Computed values

AlCu2Sr2 (No. 71), element: Ga / r2SCAN meta-GGA / mean binding energy of gallium in the interstices 0.730 eV atom⁻¹ / volumetric strain ΔV/V0 due to filling with Ga 18.5 % / E_hull of the Ga-filled phase (that phase excluded from the hull) 93 meV atom⁻¹